Computed values

orthorhombic FrRb3I4 (francium rubidium iodide) in Cmmm, no. 65 by DFT (PBEsol) → formation energy -1.6 eV/atom
monoclinic Ti2Al3 intermetallic in C2/m, no. 12 by SevenNet-l3i5 (machine-learned potential) (remark: doubtful: it relaxed to a cell whose proportions differ from the given one's by over 8%) → formation energy -0.4 eV/atom